First-principles data

| formula | symmetry | case | functional | remark | result |
|---|---|---|---|---|---|
| Si2H6* dissociation to 2 SiH3* on TaSi2(10-12) (Si-terminated) with a preadsorbed CH3O coverage of 7.9 nm⁻² | - | 1.53 nm² cell | rev-vdW-DF2 | this method missed its lab check on clean surfaces' barriers; the layer has a lower arrangement that the search missed; the surface itself rearranges; counts from the reactant's rearranged layer; the top may be too high, as its layer is in a higher form than the reactant's; the search may have missed a lower arrangement of the layer; may include a further rebuilding of the surface; any barrier to entering the layer is left out | transition-state level on the energy profile, with the gas-phase reactant as zero 1.61 eV |
| bilayer of SnSSe (S-Sn-Se from the bottom) on SnSSe (Se-Sn-S from the bottom) in AcB BaC stacking | - | sites lettered from the bottom, anions in capitals | HSE06-D3(BJ) on r²SCAN+rVV10 geometries | not checked against measurements; sensitive to the layer spacing, which this method didn't relax | E − E(AcB CbA) 107.60 meV per unit cell |
| α-cristobalite SiO2(101) with 4.9 single silanols per nm² | - | N atom (in C4H11N2Sb; bonded to 2 C and Sb; accepting an H bond from O) of the adsorbed product of the step O-Sb(NMe2)2* + H → O-Sb(NMe2)(NMeCH2)* + H2 (earlier: Sb(NMe2)3 binds at O-H and loses NMe2 as HNMe2), coverage 0.61 per nm² | r²SCAN ΔSCF on r²SCAN+rVV10 geometries | not checked against measurements; the product may have lower forms; less sure, as electrons probably drifted into a level that the hole pulls down | core-level N 1s binding-energy shift (relative to N bonded to 2 C and Sb in gaseous Sb(NMe2)3) 0.78 eV; final-state (screening) part of the N 1s shift (relative to N bonded to 2 C and Sb in gaseous Sb(NMe2)3) -0.62 eV |
| β-Si3N4(0001) (NH2: 6.0/nm², NH: 6.0/nm²) | - | reaction N-Al(NH2)(OiPr)* + NH3 → N-Al(NH2)2* + iPrOH (co-reactant's ligand exchange; following N-H* + AlMe2(OiPr) → N-AlMe(OiPr)* + CH4 and then N-AlMe(OiPr)* + NH3 → N-Al(NH2)(OiPr)* + CH4; the grafted Al is bonded to one N and two NH2 of the surface), 1.50 nm² cell | r²SCAN+rVV10 | includes a rearrangement of the surface; other bonds change too | ΔE_ZPE for reactant adsorption before reaction 0.08 eV |
| indium zinc oxide (amorphous, 1 In per 2 Zn) | - | O atom (bonded to 2 In and 2 Zn; 2.92 Å from the defect) at an O vacancy holding one H (charge -1; as H on metal; the missing O was bonded to 3 Zn; nearest metals Zn at 1.7 Å, Zn at 1.7 Å, Zn at 2.8 Å, Zn at 3.1 Å and In at 3.1 Å) | HSE06 on r²SCAN geometries | such values missed their lab check; a learned potential made the glass; it may ionize in a larger cell; metals trap two of the electrons, and in HSE06 such forms are almost never as stable as charge +1; includes a lasting rearrangement of the glass | ¹⁷O quadrupolar coupling constant C_Q -2.11 MHz |
| m-HfO2 | - | barium–zirconium complex (BaHf–ZrHf), charge -1, spin 1/2, about C1 symmetry | HSE06 | this charge is never the stable one | net spin magnetization summed over all Ba sites 0.02 electrons; net spin magnetization summed over all Hf sites -0.03 electrons; net spin magnetization summed over all O sites 1.01 electrons; net spin magnetization summed over all Zr sites 0.00 electrons |
| α-quartz GeO2 | P3_121, no. 152 | magnesium-on-germanium substitution (MgGe), net spin 4 μB at charge +2 and 3 μB at charge +1, in a metastable form at charge +2 and +1 | DD-r²SCAN | the same atoms are lower as another defect; such values missed their lab check | emission bandwidth at 0 K for electron capture by a center of charge +2 0.54 eV |
| migration of the O atom deeper into Ir at its (111) surface | - | 1.7 O atoms/nm², from its most stable site up to 2.15 Å deep to that 2.15 to 4.3 Å deep | r²SCAN+rVV10 on rescaled rev-vdW-DF2 geometries | not checked against measurements; magnetic, but relaxed without spin; the saddle leads to a state with a displaced host atom; not the effective barrier, as the route passes a lower minimum that would trap the atom | transition-state energy relative to the initial state, excluding zero-point energy 3.35 eV |
| w-AlN | - | ruthenium-on-aluminum substitution (RuAl), charge +2, spin 1/2, about Cs symmetry, nucleus: Al with 4 N at 1.87 to 1.96 Å, 3.2 Å from the atom with the most spin | DD-PBE0 on HSE06 geometries | - | ²⁷Al CQ 6.95 MHz; N↑ − N↓ in the atom's Voronoi cell 0.007 electrons |
| O-vacancy defect close to the Al2O3-on-GaAs(001) interface (GaAs termination: As) | - | 4.7 Å into the amorphous Al2O3 from interface 1, the upper As-terminated (001) face of GaAs against Al2O3, at a site bonded to 2 Al, Fermi level at the VBM of GaAs, against O2 molecules | r2SCAN | one site in one model; not checked against measurements | formation energy (q = +1) 6.70 eV; formation energy (q = 0) 5.53 eV |
| indium zinc oxide (amorphous, 5 In per 1 Zn) | - | O atom (bonded to 4 In; 2.63 Å from the defect) at an O vacancy holding two H (charge +2; as one H on metal and a hydroxyl; the missing O was bonded to 3 In; nearest metals In at 1.9 Å, In at 2.2 Å, In at 2.7 Å, In at 3.1 Å and In at 3.3 Å) | LAK on r²SCAN geometries | such values missed their lab check; a learned potential made the glass | ¹⁷O quadrupolar coupling constant C_Q 1.67 MHz |
| polar orthorhombic (Pca21) HfO2 with uncompensated vacancies on 3.12% of the O sites | - | (001) film at +2% biaxial strain, Hf32O62 cell, uniform polarization reversal with oxygen crossing the cation planes, through Pbcm | r²SCAN+rVV10 | this method missed its lab check; real films switch at far lower fields | ideal coercive field from the steepest point of the switching energy profile, forward 14.8 MV/cm; Ec,int from the path's maximum slope, backward direction 14.8 MV/cm |
| anatase TiO2 | I41/amd | Mg on Ti's site next to N on O's site, charge 0, spin 1/2, about Cs symmetry | HSE06 | - | net spin magnetization summed over all Mg sites 0.00 electrons; net spin magnetization summed over all N sites 0.68 electrons; net spin magnetization summed over all O sites 0.35 electrons; net spin magnetization summed over all Ti sites -0.02 electrons |
| indium gallium oxide (amorphous, 1 In per 2 Ga) | - | O atom (bonded to 1 In and 2 Ga; 3.63 Å from the defect) at interstitial H (charge +1; as a hydroxyl; nearest metals Ga at 2.4 Å, Ga at 2.5 Å, In at 3.0 Å, Ga at 3.2 Å and Ga at 3.3 Å) | r2SCAN | such values missed their lab check; a learned potential made the glass; includes a lasting rearrangement of the glass | ¹⁷O quadrupolar coupling constant C_Q 3.81 MHz; asymmetry parameter η of the electric field gradient tensor 0.64 |
| reaction Cu(iPr-amd)* → Cu* + iPr-amd* on Al/Cu-terminated η2-CuAl(001) (axes b < c < a) | - | iPr-amd: N,N'-diisopropylacetamidinate | rev-vdW-DF2 | - | stretched Cu-N bond length in the TS geometry (bond breaking) 3.22 angstrom; rigid-slab imaginary frequency at the first-order saddle point, given as a positive number 41 cm-1; q_Bader(ads) at the TS -1.37 e; ΔE_ZPE‡ for the forward reaction -0.02 eV |
| amorphous In-Zn oxide (In:Zn = 2:1) | - | O atom (bonded to 4 In; 3.00 Å from the defect) at an O vacancy holding one H (charge +1; as H on metal; the missing O was bonded to 3 In and 1 Zn; nearest metals In at 1.9 Å, In at 2.3 Å, In at 2.3 Å, Zn at 2.7 Å and In at 3.3 Å) | HSE06 on r²SCAN geometries | such values missed their lab check; a learned potential made the glass | ¹⁷O quadrupolar coupling constant C_Q 2.58 MHz |